r2SCAN ΔSCF on r2SCAN+rVV10 geometries predicts that an F atom (in F5Mo; bonded to Mo; 4.0 Å above the adsorbate-free surface's top heavy atom) of reacted MoF6 (split into F5H2MoN (with NH2 from the slab, with no bond to the surface) and F (on Si)) on β-Si3N4(0001) with 6.0 NH2 and 6.0 NH per nm² (coverage 0.67 per nm²) (remark: not checked against measurements; other products may be lower) has an initial-state component of the F 1s binding energy shift with respect to F bound to Mo in gaseous MoF6 of -3.23 eV.